First-principles data

formula  symmetry  case  functional  remark  result
TiMoSi2C4  P3m1, no. 156  -  vdW-DF3-opt1  -  electronic DOS in a window of about ±0.4 eV centered on the Fermi energy 0.357 states/eV per atom
NiAs-type ScTe  P63/mmc  -  r²SCAN  -  electronic DOS in a window of about ±0.4 eV centered on the Fermi energy 0.740 states/eV per atom
ordered Hf0.25Zr0.125Ti0.625N  R3m, no. 160  -  WC  -  electronic DOS in a window of about ±0.4 eV centered on the Fermi energy 0.385 states/eV per atom
Ba2AuIn4Ge3  P-4m2  neutral Ge vacancy (4-fold site), 30-atom cell  r²SCAN  -  electronic DOS in a window of about ±0.4 eV centered on the Fermi energy 0.374 states/eV per atom
PtAgBi2O6  R3, no. 146  neutral B interstitial (B_i), 30-atom cell  MGGAC  -  electronic DOS in a window of about ±0.4 eV centered on the Fermi energy 0.008 states/eV per atom
Cd4SnS3Te2  Cm, no. 8  -  OFR2  -  electronic DOS in a window of about ±0.4 eV centered on the Fermi energy 0.177 states/eV per atom
CaLa2Pt2  P4/mbm, no. 127  -  GGA-PBEsol  -  electronic DOS in a window of about ±0.4 eV centered on the Fermi energy 0.799 states/eV per atom
La2TiRh4Si3  C222  Zn substituting for Si (4-fold site), 1 in 9  r²SCAN  -  electronic DOS in a window of about ±0.4 eV centered on the Fermi energy 0.667 states/eV per atom
Zr5Ti2N7  I4/mmm  Nb substituting for Ti, 25% Nb  r²SCAN  -  electronic DOS in a window of about ±0.4 eV centered on the Fermi energy 0.388 states/eV per atom
BaAu4Bi  F-43m, no. 216  Pt substituting for Au (PtAu), 1 in 16  HSE  -  electronic DOS in a window of about ±0.4 eV centered on the Fermi energy 0.259 states/eV per atom
Sb4AsTe7  P-3m1  -  r2SCAN+D3(BJ)  -  electronic DOS in a window of about ±0.4 eV centered on the Fermi energy 0.368 states/eV per atom
Zr4As3  I-43d, no. 220  neutral native Zr interstitial (Zr_i), 28-atom cell  HLE17  -  electronic DOS in a window of about ±0.4 eV centered on the Fermi energy 0.637 states/eV per atom
Ir2CoNiAl4  P4/mmm, no. 123  -  r²SCAN  -  electronic DOS in a window of about ±0.4 eV centered on the Fermi energy 0.296 states/eV per atom; spin polarization P close to the Fermi level 20.70 %; highest spin magnetic moment among all atomic sites 1.061 Bohr magnetons
Nb3Te4  P63/m  Au substituting for Nb, 1 in 12  r2SCAN+D3(BJ)  -  electronic DOS in a window of about ±0.4 eV centered on the Fermi energy 0.396 states/eV per atom
BaIrPdIn2  Cmme, no. 67  Pb substituting for In (PbIn) (5-fold site), 1 in 12  r2SCAN+SOC  -  electronic DOS in a window of about ±0.4 eV centered on the Fermi energy 0.555 states/eV per atom
Pd2Au7  P-31m  Ni substituting for Au (next to 6 Au and 6 Pd), 1 in 21  HISS  -  electronic DOS in a window of about ±0.4 eV centered on the Fermi energy 0.291 states/eV per atom
La3Co2Ge4  C2/m, no. 12  As substituting for Ge (AsGe) (3-fold site), 1 in 12  r²SCAN  -  electronic DOS in a window of about ±0.4 eV centered on the Fermi energy 0.605 states/eV per atom
MnAl6  Cmcm  Cu substituting for Mn, 1 in 4  BEEF-vdW  -  electronic DOS in a window of about ±0.4 eV centered on the Fermi energy 0.366 states/eV per atom
Ni2Au2In  C2/c  -  GGA-PBEsol  -  electronic DOS in a window of about ±0.4 eV centered on the Fermi energy 0.670 states/eV per atom
Y2Pt3PdGa2  P3m1, no. 156  neutral Pt vacancy (VPt) (next to 3 Ga, 4 Pt and 4 Y), 32-atom cell  DFT-LDA  -  electronic DOS in a window of about ±0.4 eV centered on the Fermi energy 0.501 states/eV per atom
Mg2Zr4In9Pb  Cm, no. 8  close pair  HSE  -  electronic DOS in a window of about ±0.4 eV centered on the Fermi energy 0.404 states/eV per atom
NbV2  Fd-3m, no. 227  neutral Nb vacancy (Vac_Nb), 24-atom cell  r²SCAN  doubtful: the average over energy may be far from the value at the Fermi level itself, and can even change the other way  electronic DOS in a window of about ±0.4 eV centered on the Fermi energy 1.242 states/eV per atom
Ca3TaNb3N8  R-3m, no. 166  neutral Ca vacancy (VCa), 30-atom cell  r²SCAN  -  electronic DOS in a window of about ±0.4 eV centered on the Fermi energy 0.224 states/eV per atom
Pt4Ni3Al2  C2/m, no. 12  neutral antisite Al on the Ni sublattice (AlNi) (next to 3 Al, 3 Ni and 6 Pt), 36-atom cell  r2SCAN+rVV10  -  electronic DOS in a window of about ±0.4 eV centered on the Fermi energy 0.851 states/eV per atom
Mg3Zr2Ga3  Pmmm, no. 47  Cd substituting for Mg (CdMg) (site 1 of 3), 1 in 12  HSE  -  electronic DOS in a window of about ±0.4 eV centered on the Fermi energy 0.283 states/eV per atom
Nb5Au2  I4/mmm, no. 139  neutral Nb vacancy (VNb) (next to 14 Nb), 35-atom cell  HSE  -  electronic DOS in a window of about ±0.4 eV centered on the Fermi energy 0.727 states/eV per atom
La3CoGa3Ge2  P31m, no. 157  neutral native Ga interstitial (Ga_i), 27-atom cell  GGA-PBEsol  -  electronic DOS in a window of about ±0.4 eV centered on the Fermi energy 0.534 states/eV per atom; total spin magnetic moment of the cell 0.000 Bohr magnetons; highest spin magnetic moment among all atomic sites 0.000 Bohr magnetons
Ti5VC3N3  Pm, no. 6  -  mBEEF  -  electronic DOS in a window of about ±0.4 eV centered on the Fermi energy 0.375 states/eV per atom
CaMg8Rh4  C2/m  neutral Rh interstitial, 26-atom cell  r²SCAN  -  electronic DOS in a window of about ±0.4 eV centered on the Fermi energy 0.490 states/eV per atom
Zr4GaSnN2  P-6m2  neutral N vacancy, 32-atom cell  r²SCAN  -  electronic DOS in a window of about ±0.4 eV centered on the Fermi energy 0.474 states/eV per atom
TaW3  P4/mmm  Sc substituting for Ta, 1 in 8  HISS  -  electronic DOS in a window of about ±0.4 eV centered on the Fermi energy 0.407 states/eV per atom
Sc3Pt7Si4  P-1  -  HSE  -  electronic DOS in a window of about ±0.4 eV centered on the Fermi energy 0.302 states/eV per atom